Computed values

AuK2IBr4 (C2/m, No. 12) by mBEEF (remark: doubtful: it includes the strain energy of another functional's geometry) -> energy relative to the composition-weighted average of K2AuI5 and K2AuBr5 in their C2/m forms 18.86 meV/atom
AuK2I3Br2 (P-1, No. 2) by vdW-DF-cx (remark: doubtful: it includes the strain energy of another functional's geometry) -> energy relative to the composition-weighted average of K2AuI5 and K2AuBr5 in their C2/m forms -6.148 meV/atom
K2AuI2Br3 (P1) by mBEEF (remark: doubtful: it includes the strain energy of another functional's geometry) -> energy relative to the composition-weighted average of K2AuI5 and K2AuBr5 in their C2/m forms 4.245 meV/atom